| Crystal | Symmetry | Theory | Remark | Result |
|---|---|---|---|---|
| ZrNbAl6 | P4/mmm | r2SCAN | - | average volume per atom 16.6 Å³/atom |
| cubic TiCoSb(110)/tetragonal CuGaS$_2$(110) interface | - | r2SCAN+rVV10 with HSE06 band edges | - | band offset VBM(TiCoSb) − VBM(CuGaS$_2$) 0.172 eV; band offset CBM(TiCoSb) − CBM(CuGaS$_2$) -0.612 eV |
| cubic SrN$_2$O$_6$(111) grown on cubic Ge(111), fit 3 | - | r2SCAN+rVV10 | - | ideal work of separation 0.534 J m⁻²; shortest nearest-neighbour distance across the interface 2.15 Å; interface dipole Δ -0.126 eV |
| I41/amd Mo2N(001) on R-3m GaGeTe(0001) | - | r2SCAN+rVV10 | - | shortest nearest-neighbour distance across the interface 2.85 Å; interface dipole Δ -0.343 eV |
| Si$_{0.5}$Ge$_{0.375}$Sn$_{0.125}$/Ge$_{0.5625}$Si$_{0.4375}$ interface, pseudomorphic on Ge(001) | - | HSE06 + SOC | - | band offset CBM(Si$_{0.4375}$Ge$_{0.5625}$) − CBM(Si$_{0.5}$Ge$_{0.375}$Sn$_{0.125}$) -0.110 eV; band offset VBM(Si$_{0.5}$Ge$_{0.375}$Sn$_{0.125}$) − VBM(Si$_{0.4375}$Ge$_{0.5625}$) -0.00361 eV; computed band gap E$_g$ of Si$_{0.5}$Ge$_{0.375}$Sn$_{0.125}$ 0.813 eV; computed band gap E$_g$ of Ge0.5625Si0.4375 0.699 eV |
| Ca$_4$N$_2$S | Cmcm, no. 63 | HSE06 with spin-orbit coupling where it matters, at 300 K | - | m*$_{DOS}$,h (HSE06) 2.14 m0 |
| hexagonal SrAg$_5$(0001) grown on α-AlAsO$_4$(0001) | - | r2SCAN+rVV10 | this method failed a lab check: work of separation | ideal work of separation 1.80 J m⁻² |
| Aea2 Si2CN4(100) on F-43m NdPdBi(110) | - | r2SCAN+rVV10 with HSE06 band edges | 4f levels left out | band offset VBM(Si$_2$CN$_4$) − VBM(NdPdBi) -2.76 eV; band offset CBM(Si$_2$CN$_4$) − CBM(NdPdBi) 2.79 eV |
| α-SnWO$_4$(010) grown on ferroelectric orthorhombic HfO$_2$(210) | - | r2SCAN+rVV10 | - | ideal work of separation 0.769 J m⁻²; shortest nearest-neighbour distance across the interface 2.01 Å; interface dipole Δ 0.0541 eV |
| cubic CoSi(110) grown on trigonal Te(10-10) | - | r2SCAN+rVV10 | - | shortest nearest-neighbour distance across the interface 2.49 Å; interface dipole Δ 0.231 eV |
| half-Heusler ZrCoBi(100) with a cubic VN(100) overlayer | - | r2SCAN+rVV10 with HSE06 band edges | this method failed a lab check: a barrier's change between two metals on one substrate | n-type Schottky barrier 0.673 eV; p-type Schottky barrier 0.623 eV |
| rhombohedral MoS$_2$(0001) grown on cubic LaN(100) | - | r2SCAN+rVV10 | - | ideal work of separation 0.713 J m⁻²; shortest nearest-neighbour distance across the interface 3.20 Å; interface dipole Δ 1.65 eV |